DFT results

When a defect pair of an O self-interstitial and Si at the Al position in α-aluminum(III) oxide [R-3c] (charge state -3, C1 symmetry) is calculated with PBEsol at r²SCAN's lattice (remark: may depend on the cell's size and k-points), the mean distance from Si to 3 O neighbours (for the defect's Si) is 1.771 Å and the bond length O-Al (the shortest at the defect) is 1.773 Å.